First-principles data

r²SCAN predicts that the Σ3 (22-1)/(001)[1-10] asymmetric tilt GB in B1-HfN (remark: not checked against measurements; a lower structure may exist) has a work of separation to the crystal's plain, relaxed faces of 2.82 J/m². r²SCAN predicts that fcc Al Σ3 (44-5)/(-2-27) [1-10] asymmetric tilt grain boundary (remark: not checked against measurements) has a work of separation to the crystal's plain, relaxed faces of 1.58 J/m² and a work of cleaving the perfect crystal on the boundary's planes of 2.09 J/m². r²SCAN gives symmetric [1-210] tilt GB on the (20-23) plane in hcp Os (remark: not checked against measurements) a work of separation to the crystal's plain, relaxed faces of 5.49 J/m² and a work of cleaving the perfect crystal on the boundary's planes of 7.74 J/m². r²SCAN gives the Σ29 (520)[001] symmetric tilt grain boundary in fluorite CoSi2 (remark: not checked against measurements; may include another fault beside the boundary; a lower structure may exist) a work of separation to the crystal's plain, relaxed faces of 3.39 J/m². r²SCAN predicts that the Σ19 (331) twin boundary in B20 CoSi (remark: not checked against measurements; r2SCAN probably overstates its magnetism; the boundary was relaxed in a higher electronic state) has a work of separation to the crystal's plain, relaxed faces of 3.14 J/m². r²SCAN gives the Σ3 (441)/(225)[1-10] asymmetric tilt grain boundary in diamond-cubic Si (remark: not checked against measurements) a work of separation to the crystal's plain, relaxed faces of 2.99 J/m² and a work of cleaving the perfect crystal on the boundary's planes of 3.45 J/m². r²SCAN gives fcc Rh Σ3 (33-1)/(1 1 13) [1-10] asymmetric tilt grain boundary (remark: not checked against measurements) a work of separation to the crystal's plain, relaxed faces of 4.17 J/m² and a work of cleaving the perfect crystal on the boundary's planes of 5.28 J/m². r²SCAN predicts that the (21-32) twin boundary of WC (WC structure) (remark: not checked against measurements) has a work of separation to the crystal's plain, relaxed faces of 5.05 J/m² and a work of cleaving the perfect crystal on the boundary's planes of 8.73 J/m². r²SCAN gives the Σ11 (332)[1-10] symmetric tilt grain boundary in rock-salt TiN (remark: not checked against measurements) a work of separation to the crystal's plain, relaxed faces of 4.23 J/m² and a work of cleaving the perfect crystal on the boundary's planes of 6.53 J/m². r²SCAN predicts that symmetric [1-100] tilt GB on the (22-41) plane in hcp Re (remark: not checked against measurements; a lower structure may exist) has a work of separation to the crystal's plain, relaxed faces of 5.37 J/m². r²SCAN predicts that the Σ99 (557)[1-10] symmetric tilt grain boundary in diamond-cubic Ge (remark: not checked against measurements; a lower structure may exist; may depend on the cell's size) has a work of separation to the crystal's plain, relaxed faces of 1.92 J/m². r²SCAN predicts that the Σ19 (331)[1-10] symmetric tilt grain boundary in bcc Ta (remark: not checked against measurements; may depend on the cell's size) has a work of separation to the crystal's plain, relaxed faces of 4.26 J/m². r²SCAN gives the Σ11 (554)/(-1-18)[1-10] asymmetric tilt grain boundary in bcc W (remark: not checked against measurements) a work of separation to the crystal's plain, relaxed faces of 5.29 J/m² and a work of cleaving the perfect crystal on the boundary's planes of 8.12 J/m². r²SCAN predicts that the Σ37 (610)[001] symmetric tilt grain boundary in fcc Ag (remark: not checked against measurements) has a work of separation to the crystal's plain, relaxed faces of 1.60 J/m² and a work of cleaving the perfect crystal on the boundary's planes of 2.13 J/m². r²SCAN gives the (32-51) TB in h.c.p. Hf (remark: not checked against measurements) a work of separation to the crystal's plain, relaxed faces of 3.18 J/m² and a work of cleaving the perfect crystal on the boundary's planes of 4.08 J/m². r²SCAN predicts that fcc Au Σ3 (441)/(225) [1-10] asymmetric tilt grain boundary (remark: not checked against measurements) has a work of separation to the crystal's plain, relaxed faces of 1.93 J/m² and a work of cleaving the perfect crystal on the boundary's planes of 2.08 J/m². r²SCAN gives the Σ17 [1-10] symmetric tilt grain boundary on the (223) plane of rocksalt TaC (remark: not checked against measurements) a work of separation to the crystal's plain, relaxed faces of 5.21 J/m² and a work of cleaving the perfect crystal on the boundary's planes of 7.46 J/m². r²SCAN predicts that a (30-32) twin in MoP (WC prototype) (remark: not checked against measurements) has a work of separation to the crystal's plain, relaxed faces of 2.75 J/m² and a work of cleaving the perfect crystal on the boundary's planes of 4.41 J/m². r²SCAN predicts that the Σ19(116) STGB with a [1-10] tilt axis in bcc-Nb (remark: not checked against measurements) has a work of separation to the crystal's plain, relaxed faces of 3.96 J/m² and a work of cleaving the perfect crystal on the boundary's planes of 5.09 J/m². r²SCAN predicts that the Σ9 (221)[1-10] symmetric tilt grain boundary in rock-salt MgO (remark: not checked against measurements) has a work of separation to the crystal's plain, relaxed faces of 4.37 J/m² and a work of cleaving the perfect crystal on the boundary's planes of 6.68 J/m². r²SCAN predicts that symmetric [1-100] tilt GB on the (1 1 -2 11) plane in hcp Ru (remark: not checked against measurements) has a work of separation to the crystal's plain, relaxed faces of 4.35 J/m² and a work of cleaving the perfect crystal on the boundary's planes of 6.46 J/m². r²SCAN gives the Σ5 (210)[001] symmetric tilt grain boundary in diamond-cubic C (remark: not checked against measurements) a work of separation to the crystal's plain, relaxed faces of 9.40 J/m² and a work of cleaving the perfect crystal on the boundary's planes of 12.28 J/m². r²SCAN gives the Σ9 (114)[1-10] symmetric tilt grain boundary in bcc Fe (remark: not checked against measurements; r2SCAN probably overstates its magnetism) a work of separation to the crystal's plain, relaxed faces of 3.65 J/m². r²SCAN predicts that the Σ73 (661)[1-10] symmetric tilt grain boundary in fcc Cu (remark: not checked against measurements) has a work of separation to the crystal's plain, relaxed faces of 2.96 J/m² and a work of cleaving the perfect crystal on the boundary's planes of 3.65 J/m². r²SCAN gives a (22-41) twin in TaN (WC prototype) (remark: not checked against measurements) a work of separation to the crystal's plain, relaxed faces of 3.73 J/m² and a work of cleaving the perfect crystal on the boundary's planes of 6.84 J/m².